compound  symmetry  case  functional  outer atoms move out from slab middle (As) [Å]
monoclinic Ba₂GaSnAs(100) surface  P2₁/m  As termination above Ba  r²SCAN+rVV10  0.17